(In + Ta)-doped rutile TiO₂ (8-f.u. cell, Ti sites substituted with 1 In and 1 Ta), lowest-energy configuration in the search, zero-stress geometry, symmetry P1, a ≤ b along the parent rutile axes | r2SCAN+rVV10 (remark: this method missed its lab check; functionals give different space groups; the cell is polar, so this may be a frozen ferroelectric's response; undoped rutile TiO2 comes out much too soft) | soft phonon frequency for polarization along a 25 cm⁻¹ | soft-mode frequency ω_s in the b direction 25 cm⁻¹ | soft-mode frequency along the c axis 90 cm⁻¹ | proportion of the ionic dielectric response along a arising from the soft phonon 0.73 | soft-mode fraction of the ionic dielectric constant along b 0.73 | relative weight of the soft mode in the phonon part of the permittivity (E ∥ c) 0.40
Be [P63/mmc], (10-10) surface, 15.7 Å slab, relaxed in the 1×1 cell, cut between atomic planes 1.31 Å apart, for the Be atom 1.89 Å below the outermost atom | r2SCAN | outward relaxation relative to the bulk-terminated position -0.07 angstrom | magnitude of the lateral shift from the unrelaxed bulk position 0.00 angstrom | minimum Be-Be distance 2.184 angstrom
RhAl [No. 221], Rhᵢ, Rh-Rh split interstitial at an Rh site, axis close to ⟨101⟩ | PBEsol + dilute-defect thermodynamics with r2SCAN vibrations (remark: not checked against measurements) | lg c_d at thermal equilibrium, 400 °C, stoichiometric material, c_d per lattice site -48.0 | base-10 logarithm of the equilibrium number of defects per lattice site at 400 °C in off-stoichiometric material with 0.2 at.% excess aluminum -54.0 | base-10 logarithm of the equilibrium number of defects per lattice site at 400 °C in off-stoichiometric material with 0.2 at.% excess rhodium -42.1
(314̄3) twin boundary in hcp Os | PBEsol (remark: not checked against measurements) | work of separation per unit area 5.77 J m⁻²
4-layer stack of BN in Ab Ca Bc Cb stacking, site letters run upward through the stack, cations lowercase and anions uppercase | r2SCAN+rVV10 (remark: not checked against measurements) | ΔV (electrostatic potential averaged over atomic sites, layer 2 − layer 1, counted from the bottom) -94.1 mV | number of electrons transferred per unit area from layer 1 to layer 2 above it 2.94 ×10¹² cm⁻² | ΔV (electrostatic potential averaged over atomic sites, layer 3 − layer 2, counted from the bottom) -120.6 mV | number of electrons transferred per unit area from layer 2 to layer 3 above it 3.20 ×10¹² cm⁻² | ΔV (electrostatic potential averaged over atomic sites, layer 4 − layer 3, counted from the bottom) -26.5 mV | number of electrons transferred per unit area from layer 3 to layer 4 above it 0.15 ×10¹² cm⁻²
CHCHCHCC* on Ni/Si-terminated NiSi(111) with Si* preadsorbed at 13.0 nm⁻², supercell area of 1.16 nm² | optB88-vdW//rev-vdW-DF2 (remark: the same calculation in rev-vdW-DF2 missed its lab check on clean surfaces) | energy of formation from CH₄(g) and H₂(g) 6.39 eV | change in adsorption energy relative to the clean surface (positive = weaker binding) 0.39 eV
homogeneous gas reaction MoO₂Cl₂ + NH₃ → Mo(NH₂O)(OH)Cl₂ (addition route) | r2SCAN-D4//ωB97X-D3(BJ) (remark: not checked against measurements) | molar reaction enthalpy Δ_rH at T = 298 K 221.9 kJ/mol
dissociative electron capture by gaseous SiClBrI to give SiClBr + I⁻ | r2SCAN-D4//ωB97X-D3(BJ) (remark: not checked against measurements) | thermochemical onset at 0 K -1.29 eV
isolated Ti atom on substrate-free 1H-MoTe₂ single layer with a through-thickness Te divacancy, one Te atom missing from each face at the same lateral site | RPBE on r2SCAN+rVV10 geometries (remark: the same calculation in r2SCAN+rVV10 missed its lab check) | E_b at the lowest-energy site, relative to the free atom (positive = bound) 4.45 eV | transition-state energy for penetration relative to the free atom -3.41 eV | energy relative to an adatom on the pristine sheet at its deepest site -3.01 eV | saddle-point energy for permeation through the sheet, relative to an adatom on the pristine sheet -1.98 eV
indium zinc oxide (amorphous, 2 In per 1 Zn), In atom (bonded to 5 O at 2.10 to 2.18 Å), pristine, quenched model 2 | HSE06 on r2SCAN geometries (remark: such values missed their lab check, which had only other elements; a learned potential made the glass) | ¹¹⁵In C_Q -113 MHz
InGaZnO₄ [No. 10], F_O–Li_Zn complex, ordered cations, ground-state configuration in each charge state | DD-r2SCAN (remark: not checked against measurements) | (+2/+1) charge transition level above the VBM 0.67 eV | linear pressure coefficient of ε(+2/+1) − E_VBM -28 meV/GPa | linear pressure coefficient of E_CBM − ε(+2/+1) 51 meV/GPa
Hf(NMe2)4 adsorbed on Ge(100)-(2×1), with one OH and one H on each dimer, and every OH on the same side of the row, molecular adsorbate, areal density 0.78 nm⁻² | HSE06-D3//r2SCAN+rVV10 (remark: not checked against measurements; at best metastable, as a reacted form is lower in r2SCAN+rVV10) | adsorption energy (negative if bound) -1.31 eV
C [Fd-3m], Mn on C's site, charge -1 | HSE06 (remark: from a small supercell, whose images affect the defect strongly) | interatomic separation r(Mn-C) for the 4 C atoms closest to Mn 1.74 angstrom | spring constant along the Mn–C axis for each of the 4 nearest C atoms 29.3 eV/Å²
periodic bulk crystal of InF₃ [R-3c], etch reaction InF3(s) + 2 Hhfac(g) → InF(hfac)2(g) + 2 HF(g) | ωB97M-V//r2SCAN+rVV10 (remark: only r2SCAN+rVV10 has a lab check's verdict) | energy change of the overall reaction per etched atom 2.14 eV
two-atom system of uncharged Ni and Nb in free space, for the lowest-energy unrestricted determinant found | scalar-relativistic ωB97M-V (remark: unlike r2SCAN's) | twice the total spin projection (2S_z) at 0.6 Å 3
CuAl2 [I4/mcm], free-standing 0.71 nm thick (110) film, 7 atomic layers, both faces Al-terminated and cut 0.77 Å above the next Cu layer, 300 K, current along [001], by projection on atomic spheres | r2SCAN | fraction of the ballistic conductance carried by layer 1 from the top (Al) 6.3 % | fraction of the ballistic conductance carried by layer 2 from the top (Cu) 31.1 % | fraction of the ballistic conductance carried by layer 3 from the top (Al) 6.8 % | fraction of the ballistic conductance carried by layer 4 from the top (Al) 11.5 %
gas-phase reaction Rh2Cl2(CO)4 → 2 RhCl(CO)2 | r2SCAN-D4//PBE0-D3(BJ) (remark: not checked against measurements) | ΔH_diss at 298 K 229.4 kJ/mol
nickel adatom on a single layer of GaSe in vacuum, with no substrate | HSE06 (remark: the same atoms are lower as another defect; not checked against measurements) | binding energy of the free neutral atom to the sheet (positive if bound) 1.30 eV
reaction Ir(EtCp)(CO)2(g) → Ir(s) + 23/4 C(s) + CO2(g) + 9/4 CH4(g) | rev-vdW-DF2 (remark: this method missed its lab check, putting depositions too far uphill) | ΔE_elec of reaction -3.76 eV | Gibbs reaction energy at 200 °C, all gases at 1 bar each -4.97 eV | Gibbs reaction energy at 300 °C, all gases at 1 bar each -5.19 eV | Gibbs reaction energy at 400 °C, all gases at 1 bar each -5.40 eV
atomic N adsorbed on hydroxylated rutile SnO2(110), with 4.7 terminal OH and 4.7 bridging OH per nm², coverage 0.78 per nm², reacted: NO (with O from the surface, on Sn) | r2SCAN+rVV10 (remark: not checked against measurements; depends on the slab's thickness; other products may be lower) | energy change on reactive adsorption of the gas-phase molecule (negative if exothermic) -1.21 eV
P4mm BaTiO₃(001) slab between two MoO₂-terminated SrMoO₃(001) electrodes held at the same potential, film: 17 cation layers, termination: BaO, electrodes: SrMoO₃ (cubic perovskite) strained to the film, model: abrupt single-domain | TASK on r2SCAN+rVV10 geometries (remark: the same calculation in r2SCAN+rVV10 missed its lab check; carriers spilled into the film in r2SCAN+rVV10, so barriers and fields reflect a pinned band edge, not the interface; includes any change in the interface's bonding) | n-type SBH difference between polarization states (away from minus toward the electrode) 0.64 eV
Sb_Al defect 2.5 Å beneath the Al/Sc-terminated (111) surface of Al₃Sc | rev-vdW-DF2 (remark: this method missed its lab check on pure metals) | substitutional incorporation energy (Sb source: gaseous SbH₃ minus 3/2 H₂, Al sink: crystalline Al) -1.29 eV | energy of the impurity at this site relative to the same kind of site 4.9 Å deep (negative means more stable here) -0.28 eV
amorphous mixed oxide of indium, gallium and zinc in the atomic proportions 1:3:2, O atom (neighbours Ga at 1.85 Å (which has 4 O), Zn at 2.07 Å (5 O), In at 2.09 Å (5 O); 2.71 Å from the defect) at an O vacancy (charge +1; the missing O was bonded to 2 In, 1 Ga and 1 Zn; nearest metals In at 2.1 Å, Zn at 2.2 Å, In at 2.4 Å, Ga at 3.0 Å and Zn at 3.1 Å) | HSE06 on r2SCAN geometries (remark: not checked against measurements; a learned potential made the glass; this form is never the stable one in HSE06) | isotropic ¹⁷O hyperfine constant a_iso -89.0 MHz | principal value of A(¹⁷O) with the smallest magnitude -80.0 MHz | ¹⁷O hyperfine principal value (intermediate in magnitude) -81.0 MHz | principal ¹⁷O HFCC (largest in magnitude) -107 MHz
amorphous In-Zn oxide (In:Zn = 1:2), O atom (bonded to 2 In and 1 Zn; 3.71 Å from the defect) at an O vacancy holding one H (charge +1; as H on metal; the missing O was bonded to 3 In and 1 Zn; nearest metals Zn at 2.1 Å, In at 2.1 Å, In at 2.6 Å, In at 3.1 Å and In at 3.2 Å) | HSE06 on r2SCAN geometries (remark: such values missed their lab check; a learned potential made the glass) | nuclear quadrupole coupling constant C_Q of ¹⁷O 4.51 MHz
substitutional C on Si sites at the (114)[11̄0] symmetric tilt grain boundary of C11b-WSi₂, substitutional at a Si site 0.2 Å from the GB plane, one solute per 0.82 nm² | r2SCAN (remark: not checked against measurements; the solute relaxes over 1 Å off that site) | segregation energy relative to a substitutional site in bulk WSi₂ (negative = favorable segregation) -2.15 eV
rutile TiO2 [P42/mnm], F on O's site, charge +1 | r2SCAN | ⟨q_Bader⟩ over 3 Ti atoms at 2.1 Å from the defect centre 2.34 e | net Bader charge of one oxygen atom located 2.5 Å from the centre of the defect -1.18 e | ⟨q_Bader⟩ over 4 O atoms at 2.7 Å from the defect centre -1.16 e | ⟨q_Bader⟩ over 4 O atoms at 2.8 Å from the defect centre -1.17 e | ⟨q_Bader⟩ over 2 O atoms at 2.9 Å from the defect centre -1.17 e | ⟨q_Bader⟩ over 2 O atoms at 3.3 Å from the defect centre -1.17 e
a-Al₂O₃ slab with 7.2 surface OH per nm², reaction O-H* + AlMe3 → O-AlMe2* + CH4 (AlMe3 = trimethylaluminium) at a full inhibitor layer of aniline (bound by aniline + OH* → C6H6N* + H2O; 4.5 per nm²), less one molecule per cell,, surface cell area 1.11 nm² | r2SCAN+rVV10 (remark: one patch of a glass that a learned potential made; the slab has a lower form) | Bader partial charge on the reacting O atom in the transition-state structure -1.59 e | Bader partial charge on the reacting H atom in the transition-state structure 0.37 e | Bader partial charge on the reacting Al atom in the transition-state structure 2.38 e | Bader partial charge on the reacting C atom in the transition-state structure -0.64 e
reaction Al(CH3CH(CH2)CH3)2(EtCp)* → Al(CH3CH(CH2)CH3)2* + (EtCp)* on Al/Co-terminated CoAl(110) | rev-vdW-DF2 (remark: this method puts whole depositions too far uphill; the program warned about an electronic state) | reaction energy with each species adsorbed separately -0.21 eV
SiH₃CH₃/CoSi(100) with mixed Co/Si termination | detailed balance with unit sticking on optB88-vdW//rev-vdW-DF2 (remark: the same calculation in rev-vdW-DF2 missed its lab check on binding energies) | log10 of the thermal desorption rate constant k_des in s⁻¹ at 200 °C 5.0 | log10 of the thermal desorption rate constant k_des in s⁻¹ at 300 °C 7.0 | log10 of the thermal desorption rate constant k_des in s⁻¹ at 400 °C 8.3
gas-phase dissociation EtSH⁺ → CH3CH2S + H⁺, parent molecule: ethanethiol | ωB97M-V//ωB97X-D3(BJ) (remark: not checked against measurements) | ΔE of dissociation at 0 K 7.95 eV
the gas-phase dissociation SnH2(OMe)2⁻ → SnH(OMe)2⁻ + H | ωB97M-V//ωB97X-D3(BJ) (remark: not checked against measurements) | ΔE of dissociation at 0 K 0.88 eV
aqueous [CrCl(OH)2(H2O)3], octahedral, quartet | B3LYP-D4/C-PCM with no outer waters | length of the Cr–Cl bond 2.392 angstrom | Cr–O(hydroxo) bond length 1.897 angstrom | shortest Cr–O(aqua) bond length 2.072 angstrom | longest Cr–O(aqua) distance 2.127 angstrom